TaNbB4 in P6/mmm, 2 + 2 superlattice
functional: HSE06 hybrid DFT
volume: 9.1 Å³/atom